First-principles data

WC run on GeKSb in R3m finished: calculated bandgap = 0.24 eV